First-principles data

Zr5C3As2 in R-3m / DFT-r2SCAN / superconducting temperature at other mu star (0.10) 4.1 K / superconducting temperature at other mu star (0.16) 1.3 K
TaW in P2_1/m / PBEsol + SOC / superconducting temperature at other mu star (0.10) 0.46 K / superconducting temperature at other mu star (0.16) 0.00 K
CaBe2Ge2 in P4/nmm / DFT-r2SCAN / superconducting temperature at other mu star (0.10) 0.00 K / superconducting temperature at other mu star (0.16) 0.00 K
Sc6Te2S in C2/m / PBEsol + SOC / superconducting temperature at other mu star (0.10) 0.00 K / superconducting temperature at other mu star (0.16) 0.00 K
Li4Ba in P6_3/mmc / DFT-r2SCAN / superconducting temperature at other mu star (0.10) 0.00 K / superconducting temperature at other mu star (0.16) 0.00 K
Ba3Al2Sn2 in Immm / DFT-r2SCAN / superconducting temperature at other mu star (0.10) 0.00 K / superconducting temperature at other mu star (0.16) 0.00 K
CaPtSi in P213 / DFT-r2SCAN / superconducting temperature at other mu star (0.10) 0.00 K / superconducting temperature at other mu star (0.16) 0.00 K
Zr3P in P4_2/n / DFT-PBEsol / superconducting temperature at other mu star (0.10) 1.8 K / superconducting temperature at other mu star (0.16) 0.44 K